{"formula": "monolayer MoSTe stacked on monolayer MoS2", "xc": "r2SCAN+rVV10", "binding energy per unit area [meV/Å²]": 18.2, "interlayer distance [Å]": 3.66, "interface dipole energy [eV]": -0.158}
{"formula": "monolayer BiITe stacked on monolayer BiTeI", "xc": "r2SCAN+rVV10", "binding energy per unit area [meV/Å²]": 10.7, "interlayer distance [Å]": 3.71, "interface dipole energy [eV]": -0.00209}
{"formula": "Mo0.25W0.75Se2 on MoSeS", "xc": "r2SCAN+rVV10", "binding energy per unit area [meV/Å²]": 17.5, "interlayer distance [Å]": 3.46, "interface dipole energy [eV]": -0.0666}
{"formula": "In2Se3-tet on PtO2", "xc": "r2SCAN+rVV10", "binding energy per unit area [meV/Å²]": 14.2, "interlayer distance [Å]": 3.01, "interface dipole energy [eV]": -0.222}
{"formula": "monolayer MoSeS stacked on monolayer MoSeTe", "xc": "r2SCAN+rVV10", "binding energy per unit area [meV/Å²]": 17.8, "interlayer distance [Å]": 3.65, "interface dipole energy [eV]": 0.166}
{"formula": "WSeS on ZrS2", "xc": "r2SCAN+rVV10", "binding energy per unit area [meV/Å²]": 15.6, "interlayer distance [Å]": 3.34, "interface dipole energy [eV]": -0.0527}
{"formula": "monolayer GeI2 stacked on monolayer PdS2", "xc": "r2SCAN+rVV10", "binding energy per unit area [meV/Å²]": 12.3, "interlayer distance [Å]": 3.45, "interface dipole energy [eV]": -0.0666}
{"formula": "monolayer PbBi2Te4 stacked on monolayer HfNBr", "xc": "r2SCAN+rVV10", "binding energy per unit area [meV/Å²]": 13.2, "interlayer distance [Å]": 3.61, "interface dipole energy [eV]": 0.0890}
{"formula": "BiClTe on SnSe2", "xc": "r2SCAN+rVV10", "binding energy per unit area [meV/Å²]": 12.0, "interlayer distance [Å]": 3.60, "interface dipole energy [eV]": -0.0848}
{"formula": "monolayer ZrS2 stacked on monolayer HfNBr", "xc": "r2SCAN+rVV10", "binding energy per unit area [meV/Å²]": 13.7, "interlayer distance [Å]": 3.41, "interface dipole energy [eV]": 0.0896}
{"formula": "BN on BiITe", "xc": "r2SCAN+rVV10", "binding energy per unit area [meV/Å²]": 13.1, "interlayer distance [Å]": 3.61, "interface dipole energy [eV]": -0.162}
{"formula": "monolayer GeSe stacked on monolayer MoSi2N4", "xc": "r2SCAN+rVV10", "binding energy per unit area [meV/Å²]": 18.9, "interlayer distance [Å]": 3.33, "interface dipole energy [eV]": 0.199}
{"formula": "BiOCl on HgI2", "xc": "r2SCAN+rVV10", "binding energy per unit area [meV/Å²]": 8.72, "interlayer distance [Å]": 3.49, "interface dipole energy [eV]": -0.0196}
{"formula": "monolayer ZrNCl stacked on monolayer HfNBr", "xc": "r2SCAN+rVV10", "binding energy per unit area [meV/Å²]": 13.5, "interlayer distance [Å]": 3.37, "interface dipole energy [eV]": -0.00822}
{"formula": "monolayer HfSe2 stacked on monolayer CdPSe3", "xc": "r2SCAN+rVV10", "binding energy per unit area [meV/Å²]": 13.2, "interlayer distance [Å]": 3.49, "interface dipole energy [eV]": 0.0750}
{"formula": "monolayer PtSTe stacked on monolayer MoxW1−xSe2 (x = 0.5)", "xc": "r2SCAN+rVV10", "binding energy per unit area [meV/Å²]": 16.0, "interlayer distance [Å]": 3.69, "interface dipole energy [eV]": -0.0774}
{"formula": "Cu2WS4 on BiClTe", "xc": "r2SCAN+rVV10", "binding energy per unit area [meV/Å²]": 11.6, "interlayer distance [Å]": 3.42, "interface dipole energy [eV]": 0.0361}
{"formula": "monolayer In2Se3-tet stacked on monolayer BiTeBr", "xc": "r2SCAN+rVV10", "binding energy per unit area [meV/Å²]": 10.3, "interlayer distance [Å]": 3.44, "interface dipole energy [eV]": 0.00945}
{"formula": "monolayer SnO stacked on monolayer WSTe", "xc": "r2SCAN+rVV10", "binding energy per unit area [meV/Å²]": 13.3, "interlayer distance [Å]": 4.06, "interface dipole energy [eV]": 0.0504}
{"formula": "monolayer MoTeS stacked on monolayer ZrS2", "xc": "r2SCAN+rVV10", "binding energy per unit area [meV/Å²]": 15.5, "interlayer distance [Å]": 3.33, "interface dipole energy [eV]": -0.0201}
{"formula": "monolayer BiOCl stacked on monolayer PtTeSe", "xc": "r2SCAN+rVV10", "binding energy per unit area [meV/Å²]": 12.5, "interlayer distance [Å]": 3.39, "interface dipole energy [eV]": -0.0711}
{"formula": "monolayer HfSe3 stacked on monolayer InSe", "xc": "r2SCAN+rVV10", "binding energy per unit area [meV/Å²]": 14.1, "interlayer distance [Å]": 3.51, "interface dipole energy [eV]": -0.0309}
{"formula": "monolayer BN stacked on monolayer HfS2", "xc": "r2SCAN+rVV10", "binding energy per unit area [meV/Å²]": 15.4, "interlayer distance [Å]": 3.40, "interface dipole energy [eV]": -0.144}
{"formula": "monolayer MgCl2 stacked on monolayer MoSTe", "xc": "r2SCAN+rVV10", "binding energy per unit area [meV/Å²]": 11.8, "interlayer distance [Å]": 3.61, "interface dipole energy [eV]": -0.135}